Simulation summary

Formula & System & Functional & Remark & Result \\
\hline
substitutional Ir on the Ru site in amorphous Ru₅₀Ta₅₀ & averaged over sites & r²SCAN & a learned potential made the glass & net Bader charge of Ir -1.37 e; V_Bader(Ir) 18.9 Å^3; magnetic moment of the iridium atom, m(Ir) 0.0 Bohr magnetons; nearest-neighbor distance of Ir 2.57 Å \\
surface reaction CHNH₂* → CNH₂* + H* on the Al-terminated γ-TiAl(110) surface & - & RPBE//rev-vdW-DF2 & not checked against measurements & reaction energy at infinite separation of the adsorbed species -0.58 eV \\
the gas-phase ligand exchange Co(CH2CHCH2)(CO)3 + SiH2Cl2 → CoH(CO)3 + SiHCl2CH2CHCH2 & - & PBE0-D3(BJ)//ωB97X-D3(BJ) & not checked against measurements & Δ_rH(298 K) 48.7 kJ/mol \\
bare Mo(110) & reaction PhCOOH → C7H5O2* + H* (by C-H scission; PhCOOH = benzoic acid), 1.12 nm² cell & rev-vdW-DF2//r2SCAN+rVV10 & r2SCAN+rVV10 missed its lab check on barriers & activation barrier from the adsorbed state 0.98 eV; E_TS − E(separated reactants) -2.80 eV \\